compound, space group, functional, theoretical band gap [eV]
Ga2TeSe2, "P1, #1", HSE12, 2.3